triclinic cupric tungstate (P-1), (100) surface plane, film thickness 4.6 Å / DFT-PBEsol (remark: not the ground state) / computed Eg: 0.59 eV [experiment: bulk CuWO4 (P-1): band gap = 2.25 eV]
ordered BaSn0.75Ge2.25 (Cm) / DFT-PBEsol / computed Eg: 0.00 eV
TiPt3, (100) film, about 8 Å thick, with Ni for the outermost Pt / DFT-PBEsol / computed Eg: 0.00 eV
Ba2SnTe3 (C2/c), (001) surface plane, film thickness 18.1 Å / DFT-HSE06 / computed Eg: 2.13 eV
Co5Ni (P-62m), (10-10) surface plane, film thickness 11.1 Å / DFT-PBEsol / computed Eg: 0.00 eV
CaMnSb2 (P4/nmm), (100) surface, 4.3 Å film / DFT-HSE06 (remark: not the ground state) / computed Eg: 0.00 eV
Ti2GaN (R3m) / DFT (LDA) / computed Eg: 0.00 eV
Ta5MoC5 (P1) / DFT-HSE06 / computed Eg: 0.00 eV
Bi3TeSe3 (P2_1/m), (010) surface plane, film thickness 6.1 Å / DFT-HSE06 / computed Eg: 0.00 eV
Ru2CoAl3 (P4/nmm), (100) surface plane, film thickness 6.2 Å / DFT-PBEsol / computed Eg: 0.00 eV
ordered Zr0.5Ti0.5Si2 (P-1) / DFT-r2SCAN / computed Eg: 0.00 eV
Ti4MnRh3 (P4/mmm), (110) surface plane, film thickness 6.3 Å / DFT-HSE06 / computed Eg: 0.00 eV